DFT results

Compound  Symmetry  Theory  Volume [Å³/atom]
TiSi3O8  Pmm2  PBE  8.7
Zn4CdTe5  I-4m2  PBE  31.5